First-principles data

r2SCAN+rVV10 predicts that the reaction La-O + H2O → La-OH + H-O of one molecule with one La-O bond in La2O3 (amorphous) (one site picked for a low TS, d(La–O) = 2.45 Å, CN(attacked La) = 6 O, CN(leaving O) = 4 La, ∠La–O–La = 91°, 102°, 152° to the bond) (remark: this method missed its lab check on reaction energies; a learned potential made the glass; other bonds change too; the search is unsure in glasses with a metal; the attacked bond doesn't fully break) has an energy change on reaction, starting from the free gas and the gas-free glass (negative when favoured) of -1.63 eV.
optB88-vdW//rev-vdW-DF2 gives the reaction Al(CH3CH(CH2)CH3)2(dmap)* → Al(CH3CH(CH2)CH3)2* + dmap* on Al/Cu-terminated θ-CuAl2(101) (dmap: 1-dimethylamino-2-propoxide) (remark: this method puts whole depositions too far uphill) a reaction energy for separately adsorbed reactants and products of 0.10 eV.
optB88-vdW//rev-vdW-DF2 predicts that the reaction CH3OH* → CH3* + OH* on Ir(211) precovered with 1.6 (MeCp) per nm² (1.82 nm² surface supercell) (remark: not checked against measurements) has a reaction energy for separately adsorbed reactants and products of -1.06 eV.
r2SCAN+rVV10 gives the reaction Te-O + NH3 → Te-NH2 + H-O of one molecule with one Te-O bond in amorphous TeO2 (mean over 3 typical bonds) (remark: this method missed its lab check on reaction energies; a learned potential made the glass; many such bonds gave no path; at some sites the attacked bond doesn't fully break; at some sites the search may have missed a lower form) an energy change on reaction, starting from the free gas and the gas-free glass (negative when favoured) of 1.09 eV.
rev-vdW-DF2 gives the reaction AlCl2* → AlCl* + Cl* on Al-terminated NiAl(100) (remark: this method puts whole depositions too far uphill) a reaction energy for separately adsorbed reactants and products of -0.57 eV.
r2SCAN+rVV10//rev-vdW-DF2 gives the reaction CHC* → CH* + C* on Al-terminated D023-ZrAl3(110) (remark: not checked against measurements) a reaction energy for separately adsorbed reactants and products of -0.19 eV.
optB88-vdW//rev-vdW-DF2 predicts that the elementary step cyclo[CCHCHCHCH]* + O* -> cyclo[CCCHCHCH]* + OH* on the Rh(100) surface (remark: not checked against measurements) has a reaction energy for separately adsorbed reactants and products of 0.08 eV.
RPBE//rev-vdW-DF2 gives the loss of one O atom from adsorbed CH3C(N)NCH2O to the Cu(111) surface, leaving CH3C(N)NCH2* and O* (remark: not checked against measurements) a reaction energy for separately adsorbed reactants and products of 0.49 eV.
HSE06-D3(BJ)//r2SCAN+rVV10 gives the etch step (*Si)2(*SiH)Si(NH2) + HCl(g) → (*Si)2SiCl(NH2) + *SiH2 (HCl breaking the Si-Si dimer bond) on (2×1)-reconstructed Si(100) surface with one NH2/H pair on every dimer and all NH2 on the same side of the row (1.18 nm² supercell) (remark: not checked against measurements) an energy change on forming the product from the separated reactants of -1.08 eV.
RPBE//rev-vdW-DF2 predicts that the reaction Mo(Cp)* → Mo* + (Cp)* on Si-terminated Mo5Si3(110) (remark: this method puts whole depositions too far uphill) has a reaction energy for separately adsorbed reactants and products of 2.71 eV.
RPBE//rev-vdW-DF2 predicts that the reaction SiH3CH3* → CH3* + SiH3* on Si-terminated tetragonal MoSi2(112) precovered with 6.5 CH3 per nm² (1.24 nm² surface supercell) (remark: not checked against measurements; the surface itself rearranges; the layer rearranges into a lower form than its reference; the layer rearranges into a higher form than its reference, and a lower one may exist; the layer has a lower arrangement that the search missed; may include a further rebuilding of the surface) has a reaction energy for separately adsorbed reactants and products of 1.86 eV.
RPBE//rev-vdW-DF2 gives SiF3CH3* → CH3* + SiF3* on the Si-terminated ZrSi2(021) surface (c < a < b) (remark: not checked against measurements) a reaction energy for separately adsorbed reactants and products of -0.46 eV.
optB88-vdW//rev-vdW-DF2 predicts that H2O* → OH* + H* on Ru(10-15) precovered with 5.9 C2H5/nm² (1.35 nm² surface supercell) (remark: not checked against measurements; the layer rearranges into a lower form than its reference; the layer has a lower arrangement that the search missed; the search may have missed a lower arrangement of the layer) has a reaction energy for separately adsorbed reactants and products of -0.66 eV.
RPBE//rev-vdW-DF2 gives the elementary step Mo(acac)* + H* → Mo* + Hacac* on the Mo(111) surface (Hacac: acetylacetone (enol), acac: acetylacetonate) (remark: this method puts whole depositions too far uphill) a reaction energy for separately adsorbed reactants and products of 0.95 eV.
rev-vdW-DF2 gives Mo(NH)I3* rearrangement to Mo(HI)NI2* over Mo/N-terminated β-Mo2N(001) (remark: this method puts whole depositions too far uphill; the program warned about an electronic state) a reaction energy for separately adsorbed reactants and products of 1.96 eV.
rev-vdW-DF2 gives the reaction HfH(cyclo[CCHCHCHCH])Cp(NH)* → HfHCp(NH)* + cyclo[CCHCHCHCH]* on Hf/N-terminated HfN(100) (remark: this method puts whole depositions too far uphill) a reaction energy for separately adsorbed reactants and products of 0.67 eV.
RPBE//r2SCAN+rVV10 predicts that the etch step (*N)SiF3 + HF(g) + HF(g) → *NH + HF(g) + SiF4(g) (HF breaking the last Si-N back bond, with a second HF as the proton's relay; once the site has reacted with 2 HF; the site also has a dative bond to *NH2) on a-Si3N4 surface model with 4.3 NH2 sites and 4.3 NH sites per nm² (pentacoordinate Si, starting bonds 1.61/1.61/1.63 Å to F and 1.73/2.15 Å to N, dissociation of the 1.73 Å bond, 1.16 nm² per cell) (remark: not checked against measurements; its edge-sharing tetrahedra may be unusually reactive; one patch of a glass that a learned potential made; one site of one small amorphous model; the surface is metastable, as it has a lower form) has an overall reaction energy (isolated reactants to isolated products) of -1.09 eV.
optB88-vdW//rev-vdW-DF2 predicts that the cleavage of one Br atom from adsorbed SiBrCl to form SiCl* and Br* on the Sc/Si termination of ScSi(010) (axes chosen so that c < a < b) (remark: not checked against measurements; a bond is so stretched that an adsorbate may be little more than its pieces) has a reaction energy for separately adsorbed reactants and products of -1.22 eV.
rev-vdW-DF2 predicts that the elementary step CH3CH2CH2CH3* → CH3CH2CH2CH2* + H* at the Al/Ru-terminated (110) surface of RuAl (remark: not checked against measurements) has a reaction energy for separately adsorbed reactants and products of -0.14 eV.
RPBE//r2SCAN+rVV10 predicts that the etch step (*Ge)GeF3 + F(g) → *Ge• + GeF4(g) (F• breaking the last Ge-Ge back bond) on Ge(111) with every top Ge atom bearing a single H (surface unit cell of 1.25 nm²) (remark: not checked against measurements) has an overall reaction energy at the most favorable site found, separated reactants to separated products of -2.63 eV.
r2SCAN+rVV10//rev-vdW-DF2 gives Si2H6(ad) → SiH3SiH2(ad) + H(ad) on RuSi(110) (CsCl prototype, Ru/Si-terminated) with PF3 precoverage 3.1 nm⁻² (0.97 nm² surface supercell) (remark: not checked against measurements; an adsorbate has partly split; it may split as it lands) a reaction energy for separately adsorbed reactants and products of -0.07 eV.
RPBE//rev-vdW-DF2 predicts that the conversion of adsorbed CH2CHCH and adsorbed oxygen into adsorbed CH2CHC and adsorbed OH on Pt(111) (remark: not checked against measurements) has a reaction energy for separately adsorbed reactants and products of -0.14 eV.
rev-vdW-DF2//r2SCAN+rVV10 predicts that the etch step *InCl2 + Cl2(g) → *InCl2-Cl + Cl (on 1 As) (Cl2 splitting its Cl-Cl bond; once the site has reacted with 2 Cl2) on bare InAs(110) (1.57 nm² cell) (remark: not checked against measurements; other bonds change too; the product isn't quite the equation's) has an energy of the product relative to the separated reactants of -1.73 eV.
rev-vdW-DF2 gives the reaction Al(C2H5)2* → Al(C2H5)* + C2H5* on Al-terminated Ni2Al3(10-11) (remark: this method puts whole depositions too far uphill) a reaction energy for separately adsorbed reactants and products of -0.64 eV.